Simulation summary

[hybrid DFT (HSE06)] Cd3Zn2MgS2Se4 in No. 8: energy of mixing ΔE_mix (reference states: MgZn5S2Se4 and MgCd5S2Se4, both in space group Cm) = 1.844 meV atom⁻¹